crystal & space group & case & functional & defect formation energy [eV] \\
\hline
Sc2AsPO8 & I-4m2 & neutral O vacancy (next to 1 P), 48-atom cell, from the pure elements & r2SCAN & 5.0 \\
face-centered cubic Ag & - & $\mathrm{N_{i}}$ (q = 0) center, 27-atom supercell, referenced to the pure elements & PBE & 3.4 \\
rhombohedral PbBi$_{2}$ZrO$_{6}$ & R3 & $\mathrm{V_{Bi}}$ (q = 0) center (site 2 of 2), 30-atom supercell, referenced to the pure elements & LDA & 3.3 \\
rhombohedral Zr$_{2}$IrAuSn$_{2}$ & R3m & $\mathrm{V_{Sn}}$ (q = 0) center (10-fold site), 24-atom supercell, referenced to the pure elements & SevenNet-0 (machine-learned potential) & 2.8 \\